Simulation summary

ωB97M-V//ωB97X-D3(BJ) gives gaseous La(NMe2)3 (name: tris(dimethylamido)lanthanum) a N 2p share of the orbital emptied by vertical ionization of 74 %, a H 1s share of the orbital emptied by vertical ionization of 18 % and a root-mean-square radius of the orbital emptied by vertical ionization of 2.1 Å.